Computed values

r²SCAN gives Li₈TeS₃ in Pm3̄m (remark: doubtful: it includes the strain energy of another functional's geometry) an energy of mixing from Li2S and Li2Te in the Fm-3m structure of 37.88 meV/atom.